Calculated properties

| Compound | Symmetry | Case | Method | Remark | Result |
|---|---|---|---|---|---|
| h-boron nitride | P6_3/mmc, No. 194 | (0001) in-plane biaxial strain of +1.5% | LDA | - | wavenumber of the lowest-lying optical phonon at the Brillouin zone centre (negative if imaginary) 45.81 cm^-1 |
| monoclinic ordered In0.5Ga0.25Al0.25P | Cm, No. 8 | (001)-plane biaxial strain: -3%, cell clamped out of plane | r2SCAN | - | wavenumber of the lowest-lying optical phonon at the Brillouin zone centre (negative if imaginary) 52.47 cm^-1; one-third of the trace of the high-frequency dielectric tensor 8.733; mean long-wavelength refractive index 2.955 |
| alpha′-Ag3In | Pm-3m, No. 221 | - | r2SCAN | - | wavenumber of the lowest-lying optical phonon at the Brillouin zone centre (negative if imaginary) 90.13 cm^-1 |
| cubic Ni3Pd | Fm-3m, No. 225 | at p = 2 GPa | MEAM (force field) | - | wavenumber of the lowest-lying optical phonon at the Brillouin zone centre (negative if imaginary) 218.6 cm^-1 |
| LiAsWO6 | Imma | - | PET-MAD-S 1.6+D3(BJ) (machine-learned potential) | - | wavenumber of the lowest-lying optical phonon at the Brillouin zone centre (negative if imaginary) -214.5 cm^-1 |
| hcp metallic silver | P6_3/mmc, No. 194 | - | r2SCAN | - | wavenumber of the lowest-lying optical phonon at the Brillouin zone centre (negative if imaginary) 68.94 cm^-1 |
| CuPt-ordered Ga0.5Al0.5As | - | +1.5% uniaxial strain parallel to [0001] | r2SCAN | - | wavenumber of the lowest-lying optical phonon at the Brillouin zone centre (negative if imaginary) 72.03 cm^-1 |
| TiSn3O8 | Immm | -4.5% uniaxial strain along [100], other dimensions held | PET-MAD-S 1.6 (machine-learned potential) | - | wavenumber of the lowest-lying optical phonon at the Brillouin zone centre (negative if imaginary) 60.33 cm^-1 |
| cubic perovskite barium lithium fluoride | - | +3% shear, axes [110] and [001] | MACE-MPA-0+D3(BJ) (machine-learned potential) | - | wavenumber of the lowest-lying optical phonon at the Brillouin zone centre (negative if imaginary) 120.0 cm^-1 |
| LiBr (lithium bromide) | - | 2D form | PBEsol | - | wavenumber of the lowest-lying optical phonon at the Brillouin zone centre (negative if imaginary) 62.24 cm^-1 |
| hexagonal BInN2 | P-6m2, No. 187 | - | rev-vdW-DF2 | - | wavenumber of the lowest-lying optical phonon at the Brillouin zone centre (negative if imaginary) -283.2 cm^-1 |
| zinc-blende InP | F-43m | -2% uniaxial strain along [111] | PET-MAD-S 1.6+D3(BJ) (machine-learned potential) | - | wavenumber of the lowest-lying optical phonon at the Brillouin zone centre (negative if imaginary) 300.6 cm^-1 |
| trigonal AlCu3In2O6 | P-3m1, No. 164 | - | SevenNet-l3i5 (machine-learned potential) | - | wavenumber of the lowest-lying optical phonon at the Brillouin zone centre (negative if imaginary) 34.08 cm^-1 |
| orthorhombic Fe9GePt2 | Cmmm, No. 65 | - | PET-OMat-S (machine-learned potential) | - | wavenumber of the lowest-lying optical phonon at the Brillouin zone centre (negative if imaginary) 44.41 cm^-1 |
| tetragonal GeP4Si2Zn | I-4, No. 82 | - | MACE-MPA-0 (machine-learned potential) | doubtful: it relaxed to a cell whose proportions differ from the given one's by over 8% | wavenumber of the lowest-lying optical phonon at the Brillouin zone centre (negative if imaginary) 73.27 cm^-1 |
| rhombohedral ordered Cd0.5Hg0.5Se0.5Te0.5 | R3m, No. 160 | (0001) in-plane biaxial strain of +3% | PBE | - | wavenumber of the lowest-lying optical phonon at the Brillouin zone centre (negative if imaginary) 25.41 cm^-1 |
| rhombohedral graphite (carbon) | R-3m, No. 166 | (0001) in-plane biaxial strain of -1% | rev-vdW-DF2 | - | wavenumber of the lowest-lying optical phonon at the Brillouin zone centre (negative if imaginary) 850.8 cm^-1 |
| FeSi-type ruthenium monosilicide | P2_13, No. 198 | - | PET-MAD-S 1.6 (machine-learned potential) | - | wavenumber of the lowest-lying optical phonon at the Brillouin zone centre (negative if imaginary) 137.8 cm^-1 |
| InGaN2 | P-4m2 | +1% biaxial strain in the (001) plane, other dimensions held | PBE+D4 | - | wavenumber of the lowest-lying optical phonon at the Brillouin zone centre (negative if imaginary) 144.9 cm^-1 |
| trigonal GaN3ScY | P3m1, No. 156 | at the lattice parameters of YScInN3 | PBE | - | wavenumber of the lowest-lying optical phonon at the Brillouin zone centre (negative if imaginary) -48.58 cm^-1; one-third of the trace of the high-frequency dielectric tensor 10.04 |
| SiGe9 | Imm2 | - | PBE | - | wavenumber of the lowest-lying optical phonon at the Brillouin zone centre (negative if imaginary) 65.67 cm^-1 |
| cubic ordered Si0.5Sn0.5 | Fm-3m, No. 225 | (001) in-plane biaxial strain of +1.5% | MACE-MPA-0 (machine-learned potential) | - | wavenumber of the lowest-lying optical phonon at the Brillouin zone centre (negative if imaginary) 146.5 cm^-1 |
| NaBiHf2O6 | P4/mmm | - | PBEsol | - | wavenumber of the lowest-lying optical phonon at the Brillouin zone centre (negative if imaginary) -155.7 cm^-1 |
| 1T-stannic selenide | P-3m1, No. 164 | -1.5% uniaxial strain parallel to [1-100] | PET-OMat-S+D3(BJ) (machine-learned potential) | - | wavenumber of the lowest-lying optical phonon at the Brillouin zone centre (negative if imaginary) 119.1 cm^-1 |